Simulation summary

When HfZrSi$_2$O$_8$ [Amm2, orthorhombic] is calculated with GGA-PBEsol, the conduction-band effective mass is 0.40 m_e. We ran GGA-PBE on WMoO6 [Amm2] (+3% uniaxial strain along [010], other dimensions held) and found that its conduction-band effective mass is 0.53 m_e. When a two-dimensional structure of BiCl$_3$ is calculated with LDA, the conduction-band effective mass is 0.70 m_e. When Ga3AlO6 [R3] (-1.5% biaxial strain in the (0001) plane) is calculated with GGA-PBE, the conduction-band effective mass is 0.27 m_e. When LaSc$_2$FeO$_6$ [R32, rhombohedral] is calculated with GGA-PBE, the conduction-band effective mass is 1.68 m_e. We ran r²SCAN+rVV10 on Sc$_3$InAl$_2$N$_6$ [C2, monoclinic] and found that its conduction-band effective mass is 0.49 m_e. We ran PBE+D3 on Cs3HI2 [P4/mmm] and found that its conduction-band effective mass is 0.54 m_e. When Sc$_2$TaNbO$_8$ [P2, monoclinic] (-1.2% uniaxial strain parallel to [100]) is calculated with LDA, the conduction-band effective mass is 2.00 m_e. We ran GGA-PBEsol on Ga$_2$InN$_3$ [R3, rhombohedral] and found that its conduction-band effective mass is 0.10 m_e. We ran GGA-PBEsol on Sr2AlTaO6 [P4/mmm] (remark: doubtful) and found that its conduction-band effective mass is 0.40 m_e. We ran GGA-PBEsol on TiSn3S8 [R-3m] and found that its conduction-band effective mass is 0.63 m_e. When Li$_{12}$Ga$_4$SO$_{11}$ [Amm2, orthorhombic] is calculated with PBE+U, the conduction-band effective mass is 0.51 m_e. We ran GLLB-SC on hexagonal InGaO3 [P63/mmc] (-4.5% biaxial strain in the (11-20) plane) and found that its conduction-band effective mass is 0.28 m_e. When tetragonal PbTiO$_3$ is calculated with GGA-PBEsol (remark: doubtful), the conduction-band effective mass is 0.77 m_e. When As$_2$Te$_3$ [C2/m, monoclinic] (+1.6% uniaxial strain parallel to [100]) is calculated with LDA (remark: doubtful: the gap is so narrow that the bands may be inverted), the conduction-band effective mass is 0.16 m_e. In experiments on unstrained As2Te3 (C2/m), the electron mass is 0.36 m_e (300 K). We ran LDA on Zn$_2$Cd$_4$SeTe$_5$ [Pmm2, orthorhombic] ((010) biaxial strain, ε = +1.6%) and found that its conduction-band effective mass is 0.04 m_e. When Cd$_5$ZnS$_2$Se$_4$ [P3m1, trigonal] is calculated with LDA, the conduction-band effective mass is 0.06 m_e. When 2H-CuGaO2 [P63/mmc] (+1% biaxial strain in the (11-20) plane) is calculated with LDA, the conduction-band effective mass is 0.47 m_e. When Al$_2$GaP$_2$As [P3m1, trigonal] ((10$\bar{1}$0) biaxial strain, ε = -3%) is calculated with GGA-PBE, the conduction-band effective mass is 0.35 m_e. We ran GGA-PBEsol on MgCdZnTe$_3$ [P3m1, trigonal] and found that its conduction-band effective mass is 0.10 m_e. We ran MS2 on AgBi$_2$S$_3$Br [P2$_1$/m, monoclinic] (+1.2% uniaxial strain parallel to [100]) and found that its conduction-band effective mass is 0.29 m_e. We ran PBEsol+D3 on LiH$_2$OCl [Cmcm, orthorhombic] and found that its conduction-band effective mass is 0.45 m_e. We ran GGA-PBE on InGa$_5$N$_6$ [R3, rhombohedral] ((11$\bar{2}$0) biaxial strain, ε = -0.8%) and found that its conduction-band effective mass is 0.13 m_e. We ran GGA-PBEsol on TaVO$_5$ [P2/m, monoclinic] (at 5 gigapascals) (remark: doubtful) and found that its conduction-band effective mass is 0.77 m_e.